Compound	Space group	Case	Theory	Remark	Result
orthorhombic Al3Co3HfRu3Zr2	Imm2, No. 44	-	DFT-r2SCAN	-	average distance d_avg from Zr to the 8 nearest atoms 2.660 Å
monoclinic AlGaInN4Sc	Pm, No. 6	Ti atom occupying a Sc lattice site, substitution level 1/4	DFT-r2SCAN	-	unit-cell parameter a 5.419 Å; cell length b 3.317 Å; unit-cell edge length c 5.714 Å; average bond length at the dopant site (4 nearest neighbors) 1.939 Å; lattice volume change on a per-atom basis -0.435 %
Ru2CoNiAl4	Cmmm	-	AM05	doubtful: it includes the strain energy of another functional's geometry	mixing energy relative to RuCoAl2 and RuNiAl2 in the P4/mmm structure -8.710 meV/atom
monoclinic HfMo2N4Ti	C2/m, No. 12	neutral Hf-on-Ti antisite defect, 32-atom supercell	PBEsol+DMFT	-	largest long-lived d-shell local moment in the paramagnetic state 0.144 μ_B; maximum instantaneous local moment of a d shell 1.664 μ_B
Ni4Pt5	-	thin film exposing the (001) face, slab thickness ca. 8 Å, Miller indices {210} in the underlying cubic lattice, Ir substitution at the outermost Ni positions	DFT-HSE06	-	density of states N(E) averaged over approximately E_F ± 0.2 eV 0.591 states/eV per atom; degree of spin polarisation around E_F -1.85 %; largest on-site spin moment 1.345 μ_B
tetragonal CrMnSi2Y	I-4m2, No. 119	-	DFT-HSE06	-	density of states N(E) averaged over approximately E_F ± 0.4 eV 0.264 states/eV per atom; degree of spin polarisation around E_F 24.56 %; largest on-site spin moment 4.026 μ_B
orthorhombic HfSi2TaW2	Fmm2, No. 42	-	DFT-HSE06	-	formation energy from the elements -0.4 eV atom⁻¹
tetragonal Pd2Pt5Zn	I4/mmm, No. 139	Au atom occupying a Pt lattice site (next to 8 Pt and 4 Zn), substitution level 1/25	DFT-HSE06	-	density of states N(E) averaged over approximately E_F ± 0.4 eV 0.692 states/eV per atom
NiP2	Pnnm	Pt substituting for Ni, 1 in 8	PET-OMat-S (machine-learned potential)	-	ΔE_sub -0.6 eV
monoclinic BaCoO5Ta	C2/c, No. 15	neutral Ba vacancy, 32-atom supercell	DFT-PBEsol	-	density of states N(E) averaged over approximately E_F ± 0.4 eV 0.317 states/eV per atom; degree of spin polarisation around E_F -88.61 %; cell spin magnetic moment 18 μ_B; largest on-site spin moment 2.835 μ_B
orthorhombic PtRh2V(100) slab	Ama2, No. 40	4.3 Å thick	MS1	-	theoretical VBM–CBM gap 0.0 eV
monoclinic Al8CaSr3	Cm, No. 8	-	DFT-HSE06	-	density of states N(E) averaged over approximately E_F ± 0.4 eV 0.420 states/eV per atom
orthorhombic C5Mo2Si3(010) slab	Imm2, No. 44	15.3 Å thick	DFT-HSE06	-	density of states N(E) averaged over approximately E_F ± 0.2 eV 0.252 states/eV per atom
TiVCoAl	F-43m	(110) surface, 6.3 Å film	DFT-PBEsol	-	E_surf 2.4 J m⁻²
YCu6O8	Fm-3m	B substituting for O, 1 in 32	DFT-HSE06	doubtful: it includes the strain energy of another functional's geometry	ΔE_sub -2.9 eV
Nb2AlC MAX phase	P63/mmc	Re substituting for Al, 1 in 8	r2SCAN+SOC	doubtful	ΔE_sub 2.1 eV
TiAg4Al	Cmmm	-	PET-MAD-S 1.6 (machine-learned potential)	-	cell volume per atom 17 Å3/atom
tetragonal Au5Ca8Pd	I-4, No. 82	-	DFT-r2SCAN	-	density of states N(E) averaged over approximately E_F ± 0.4 eV 0.501 states/eV per atom
monoclinic BLaPtRh2	P2/m, No. 10	Hf atom occupying a La lattice site, substitution level 1/6	r2SCAN+SOC	-	density of states N(E) averaged over approximately E_F ± 0.4 eV 0.299 states/eV per atom
Sr2ZnO3	Pnma	P substituting for O (site 1 of 3), 1 in 24	r2SCAN+D4	-	theoretical largest eigenvalue gap in the neighborhood of the Fermi level 1.799 eV; theoretical energy gap between occupied and unoccupied states 0.592 eV
triclinic Mo6Nb2Ti(010) slab	P-1, No. 2	13.3 Å thick	HISS	-	workfunction 4.6 eV
Mo3Ru2Ni	P-6m2	(11-20) surface, 5.4 Å film	DFT (LDA)	-	workfunction 4.2 eV
monoclinic Al2Sc3Zn4(010) slab	C2/m, No. 12	4.3 Å thick	DFT-HSE06	doubtful: the cells may differ in a second way, such as a distortion that only some of them made, so their differences needn't come from the stated change	workfunction 4.1 eV
ZnWO4	P2/c	Si substituting for W, 1 in 4	DFT-HSE06	-	theoretical energy gap between occupied and unoccupied states 2.361 eV; cell spin magnetic moment 2 μ_B; largest on-site spin moment 0.720 μ_B
trigonal BrHIY	P-3m1, No. 164	-	HISS+SOC	doubtful: differences from other cells or methods may come from unequal k-meshes, smearings or other settings	reciprocal of the direction-averaged inverse hole effective mass 1.092 m₀
TiV3O8	Pm	-	r2SCAN0	-	theoretical energy gap between occupied and unoccupied states 3.612 eV; largest on-site spin moment 0.815 μ_B
HfAuAl	P63/mmc	(11-20) surface, 8.9 Å film	DFT-r2SCAN	-	E_surf 1.8 J m⁻²
monoclinic Hg4S3Se	Pm, No. 6	-	HSE06+D3(BJ)	-	reciprocal of the direction-averaged inverse hole effective mass 0.722 m₀
Sc3Ga2N5	-	(001) film, about 8 Å thick ({110} on the underlying cubic axes)	HISS+SOC	-	ionization energy 3.4 eV
Ti4GeN3	P63/mmc	Sn substituting for Ge, 16.7% Sn	DFT-r2SCAN	-	unit-cell parameter a 3.012 Å; unit-cell edge length c 22.86 Å; average bond length at the dopant site (12 nearest neighbors) 2.913 Å; lattice volume change on a per-atom basis 1.146 %
cubic indium digermanate	-	Ni atom occupying an In lattice site, substitution level 1/8	DFT-PBEsol	-	ΔE_sub 3.8 eV
tetragonal AsBaCu	I4_1md, No. 109	Sb atom occupying an As lattice site, substitution level 1/10	DFT-r2SCAN	-	ΔE_sub 0.3 eV